{"compound": "MoSeTe", "space_group": "P63mc, #186", "system": "isolated sheet, 2 layers", "method": "rev-vdW-DF2", "remark": "doubtful", "hole mass (harmonic mean over directions) [m_e]": 1.780}
{"compound": "carborundum (SiC)", "space_group": "I-4m2, #119", "system": "Sb incorporated on the Si sublattice, under +0.5% of biaxial strain in the (001) plane, 1 in 16", "method": "GGA-PBE", "remark": "doubtful", "substitution energy [eV]": 3.97}